When a Sc–Mg defect pair (Sc_Hf–Mg_Hf) in monoclinic HfO2 (most stable geometry for each charge state) is calculated with HSE06 (remark: the pair may not be bound; not checked against measurements), the defect relaxation volume in charge state -3 at E_F = E_VBM is 3.1 Å^3, the relaxation volume ΔV_rel of the -3 charge state, Fermi energy at the conduction band edge is 3.0 Å^3, the linear strain dependence of the formation energy under in-plane biaxial tension on (001), defect charge -3, Fermi level pinned at the valence band edge is -117 meV/% and the dE_f/dε (uniaxial stress ∥ [100], tensile ε > 0, q = -3, E_F = E_VBM) is -131 meV/%.
When Er replacing In in cubic In2O3 (C2-symmetric In site, charge +2) is calculated with r2SCAN, the Er off-centering distance d_off is 0.22 angstrom.
When a Ga atom (bonded to 4 O; 2.92 Å from the defect) at interstitial H (charge -1; as H on metal; nearest metals Ga at 1.6 Å, Ga at 2.3 Å, Ga at 2.8 Å, Ga at 2.9 Å and Zn at 3.0 Å) in amorphous Ga-Zn-O with Ga:Zn = 5:1 is calculated with r2SCAN (remark: not checked against measurements; a learned potential made the glass; usually not the lowest form at this charge; without the cell's charged background, about 0.2 eV higher per unit of positive charge; with the core hole its sign may differ), the Ga 1s binding energy shift without final-state effects, relative to the Ga average in the defect-free film is -0.01 eV and the initial-state Ga 1s core-level shift (CLS) from the same atom's binding energy in the pristine structure is -0.15 eV.
When a Ga atom (bonded to 4 O; 2.81 Å from the defect) at an O vacancy with one H 4.2 Å away (charge -1; as H on metal; the missing O was bonded to 2 In, 1 Ga and 1 Zn; the metals nearest to the vacant site are In at 1.6 Å, In at 2.0 Å, Zn at 2.2 Å, Ga at 3.3 Å and Ga at 3.4 Å) in non-crystalline InGaZnO4 is calculated with LAK on r2SCAN geometries (remark: such values missed their lab check; a learned potential made the glass; metals trap two of the electrons, and in HSE06 such forms are almost never as stable as charge +1), the ⁷¹Ga quadrupole coupling constant (C_Q) is 24.4 MHz.